Within r²SCAN+rVV10, Tl2BrF (space group No. 166) is found to have a volumetric mass density of 7.77 g cm⁻³, an energy relative to competing phases of 62 meV/atom and an atomisation energy per atom of 3.13 eV per atom. Cs2NbVO6 (space group No. 26) (no spin) was studied in DFT-r2SCAN, where its volumetric mass density equals 4.16 g cm⁻³ and its atomisation energy per atom equals 5.54 eV per atom. Within DFT-r2SCAN, Y2Bi4O9 (space group No. 21) is found to have a volumetric mass density of 7.81 g cm⁻³, an energy relative to competing phases of 57 meV/atom and an atomisation energy per atom of 4.97 eV per atom. Within DFT-r2SCAN, TlAlO2 (space group Pna21) is found to have a volumetric mass density of 7.24 g cm⁻³, an energy relative to competing phases of -11 meV/atom and an atomisation energy per atom of 5.16 eV per atom. Within r²SCAN+rVV10, AgZn2GaSe4 (space group No. 121) is found to have a volumetric mass density of 5.53 g cm⁻³, an energy relative to competing phases of 9 meV/atom and an atomisation energy per atom of 3.21 eV per atom. KLa2AgS4 (space group No. 160) was studied in DFT-r2SCAN, where its volumetric mass density equals 4.17 g cm⁻³, its energy relative to competing phases equals 40 meV/atom and its atomisation energy per atom equals 4.81 eV per atom. Within r²SCAN+rVV10, BaGe2 (space group No. 191) is found to have a volumetric mass density of 5.62 g cm⁻³, an energy relative to competing phases of 82 meV/atom, an atomisation energy per atom of 4.01 eV per atom and a DOS at E_F of 0.45 per eV per atom. In the lab, BaGe2 (orthorhombic BaSi2 type, Pnma) shows a density of 5.14 g/cm³. Ca3CdS4 (space group Pm-3m) was studied in r²SCAN+rVV10, where its volumetric mass density equals 3.38 g cm⁻³, its energy relative to competing phases equals 29 meV/atom and its atomisation energy per atom equals 4.57 eV per atom. Within DFT-PBEsol, ScAlF6 (space group R-3) is found to have a volumetric mass density of 2.80 g cm⁻³. β-Cd3TeO6 was studied in DFT-r2SCAN, where its volumetric mass density equals 6.88 g cm⁻³, its energy relative to competing phases equals -60 meV/atom and its atomisation energy per atom equals 3.57 eV per atom. Within r²SCAN+rVV10, CeZrSb (space group P4/nmm) is found to have a volumetric mass density of 7.13 g cm⁻³, an energy relative to competing phases of 20 meV/atom, an atomisation energy per atom of 5.27 eV per atom and a DOS at E_F of 0.60 per eV per atom. Within DFT-r2SCAN, La4NiN (space group No. 36) is found to have a volumetric mass density of 6.45 g cm⁻³, an energy relative to competing phases of 68 meV/atom, an atomisation energy per atom of 4.76 eV per atom and a DOS at E_F of 0.76 per eV per atom.